Q: What does r2SCAN+rVV10 give for P63/mmc Ta3AlC2(0001) on F-43m GaP(110) (remark: this method failed a lab check: work of separation)?
A: The work of separation (WoS) is 3.39 J m⁻².